## bulk CuCl in F-43m, etch reaction CuCl(s) + THF(g) → CuCl(THF)(g)
rev-vdW-DF2//r2SCAN+rVV10 results
remark: only r2SCAN+rVV10 has a lab check's verdict
overall reaction energy per atom removed: 0.76 eV

## fluorine-terminated m-HfO2(-111) with a F surface density of 18.3 nm⁻², reaction Hf* + 4 F* + 3 HCOOH(g) → Hf vacancy + HfF(HCOO)3(g) + 3 HF(g) at a top Hf atom (originally bonded to 6 F; already out on the surface, 6.3 Å from its lattice site), rebuilt surface geometry, in-plane cell area 1.31 nm²
rev-vdW-DF2//r2SCAN+rVV10 results
remark: r2SCAN+rVV10 missed its lab check on which materials etch; the surface has many rebuilt forms, and lower ones may exist; the surface is metastable, as it has a lower form
overall reaction energy per atom removed: 2.64 eV

## HfF4(-111), reaction Hf* + 4 F* + 4 Sn(acac)2(g) → Hf vacancy + Hf(acac)4(g) + 4 SnF(acac)(g) at a top Hf atom (originally bonded to 6 F), 1.78 nm² cell
r2SCAN+rVV10 results
remark: this method missed its lab check on which materials etch
overall reaction energy per atom removed: 2.00 eV

## fluorinated (111) surface of cubic bixbyite In2O3, 3.4 F atoms/nm², reaction In* + 3 F* + PEt3(g) → In vacancy + InF3(PEt3)(g) at a top In atom (originally bonded to 3 O and 3 F), surface area of 1.78 nm² per cell
r2SCAN+rVV10 results
remark: not checked against measurements
overall reaction energy per atom removed: 4.70 eV

## surface-fluorinated rutile-type SnO2(110) with an areal F density of 9.3 nm⁻², reaction Sn* + 4 F* + 4 CF3COOH(g) → Sn vacancy + Sn(CF3COO)4(g) + 4 HF(g) at a top Sn atom (originally bonded to 5 O and 1 F), surface area of 1.29 nm² per cell
rev-vdW-DF2//r2SCAN+rVV10 results
remark: r2SCAN+rVV10 missed its lab check on which materials etch; sensitive to the slab's thickness
overall reaction energy per atom removed: 4.52 eV

## NiF2(s) in P42/mnm, etch reaction NiF2(s) + 2 HI(g) → NiI2(g) + 2 HF(g)
ωB97M-V//r2SCAN+rVV10 results
remark: only r2SCAN+rVV10 has a lab check's verdict
overall reaction energy per atom removed: 2.04 eV

## fluorinated α-Al2O3(0001), with 10.2 F per nm², reaction Al* + 3 F* + 2 THF(g) → Al vacancy + AlF3(THF)2(g) at a top Al atom (originally bonded to 3 F and 3 O), in a rebuilt form of the surface, 1.37 nm² cell
r2SCAN+rVV10 results
remark: not checked against measurements; the surface has many rebuilt forms, and lower ones may exist
overall reaction energy per atom removed: 2.17 eV

## (111)-oriented CaF2 surface, reaction Ca* + 2 F* + 2 SiBr4(g) → Ca vacancy + CaBr2(g) + 2 SiFBr3(g) at a top Ca atom (originally bonded to 7 F), surface area of 1.52 nm² per cell
ωB97M-V//r2SCAN+rVV10 results
remark: r2SCAN+rVV10 missed its lab check on which materials etch
overall reaction energy per atom removed: 4.84 eV

## (01-12)-oriented InF3 surface, reaction In* + 3 F* + H2O(g) → In vacancy + InF2(OH)(g) + HF(g) at a top In atom (originally bonded to 6 F), surface area of 1.17 nm² per cell
rev-vdW-DF2//r2SCAN+rVV10 results
remark: r2SCAN+rVV10 missed its lab check on which materials etch
overall reaction energy per atom removed: 4.50 eV

## α-AlF3(01-12) with one extra AlF3 formula unit, reaction Al* + 3 F* + 2 Htfac(g) → AlF(tfac)2(g) + 2 HF(g) (tfac = trifluoroacetylacetonate) at the added Al atom (originally bonded to 5 F), surface area of 1.92 nm² per cell
r2SCAN+rVV10 results
remark: this method missed its lab check on which materials etch
overall reaction energy per atom removed: 2.45 eV

## bulk ZrF4 in C2/c, etch reaction ZrF4(s) + 4 iPrOH(g) → Zr(OiPr)4(g) + 4 HF(g)
rev-vdW-DF2//r2SCAN+rVV10 results
remark: only r2SCAN+rVV10 has a lab check's verdict
overall reaction energy per atom removed: 3.60 eV

## (001)-oriented SnF4 surface, reaction Sn* + 4 F* + 2 N2H4(g) → Sn vacancy + SnF4(N2H4)2(g) at a top Sn atom (originally bonded to 6 F), surface area of 1.65 nm² per cell
HSE06-D3(BJ)//r2SCAN+rVV10 results
remark: not checked against measurements
overall reaction energy per atom removed: 1.48 eV

## MgO(s) in Fm-3m, etch reaction MgO(s) + 2 HCl(g) + 2 N2H4(g) → MgCl2(N2H4)2(g) + H2O(g)
ωB97M-V//r2SCAN+rVV10 results
remark: only r2SCAN+rVV10 has a lab check's verdict
overall reaction energy per atom removed: -1.20 eV

## bulk YF3 in Pnma, etch reaction YF3(s) + CO(g) → YF3(CO)(g)
r2SCAN+rVV10 results
overall reaction energy per atom removed: 4.27 eV

## (111)-oriented SrF2 surface, reaction Sr* + 2 F* + HI(g) → Sr vacancy + SrFI(g) + HF(g) at a top Sr atom (originally bonded to 7 F), surface area of 1.29 nm² per cell
HSE06-D3(BJ)//r2SCAN+rVV10 results
remark: r2SCAN+rVV10 missed its lab check on which materials etch
overall reaction energy per atom removed: 6.08 eV

## CuCl2(s) in C2/m, etch reaction CuCl2(s) + SMe2(g) → CuCl2(SMe2)(g)
r2SCAN+rVV10 results
overall reaction energy per atom removed: 0.60 eV